{"formula": "Zr2NiP2(11-20) slab", "sg": "P6_3/mmc", "case": "5.6 Å film", "xc": "DFT-r2SCAN", "calculated Eg [eV]": 0.00}
{"formula": "MgYRh(10-10) slab", "sg": "P-62m", "case": "6.3 Å film", "xc": "DFT-PBEsol", "calculated Eg [eV]": 0.00}
{"formula": "La2Zr2O5Te2(101) slab", "sg": "I4/mmm", "case": "4.1 Å film", "xc": "DFT-HSE06", "calculated Eg [eV]": 1.44}
{"formula": "alumina(100) slab", "sg": "Cmc2_1", "case": "19.4 Å film", "xc": "DFT-HSE06", "calculated Eg [eV]": 3.45, "observed": "bulk Al2O3 (α, corundum, R-3c): band gap = 8.75 eV"}
{"formula": "YGa6", "sg": "P4/nbm", "case": "(101) surface, 4.6 Å film", "xc": "DFT-HSE06", "calculated Eg [eV]": 0.00}
{"formula": "CsYbS2", "sg": "R-3m", "case": "(11-20) surface, 5.9 Å film", "xc": "HSE12s", "remark": "4f levels left out", "calculated Eg [eV]": 2.67}
{"formula": "Ca3STe2(10-10) slab", "sg": "P6_3/mmc", "case": "7.3 Å film", "xc": "DFT-HSE06", "remark": "doubtful: the cells may differ in a second way, such as a distortion that only some of them made, so their differences needn't come from the stated change", "calculated Eg [eV]": 1.25}
{"formula": "Ba5ZnIn2", "sg": "Pbam", "xc": "DFT-PBEsol", "calculated Eg [eV]": 0.00}
{"formula": "Zr2Ni2GeSb(110) slab", "sg": "I-42d", "case": "4.2 Å film", "xc": "DFT-HSE06", "calculated Eg [eV]": 0.00}
{"formula": "K2Pt", "sg": "Fm-3m", "xc": "HISS", "calculated Eg [eV]": 2.15}
{"formula": "FeCo2Ge2", "sg": "Pmma", "xc": "optB86b-vdW", "calculated Eg [eV]": 0.00}
{"formula": "Ti3CN2", "sg": "Cmcm", "xc": "HISS", "calculated Eg [eV]": 0.00}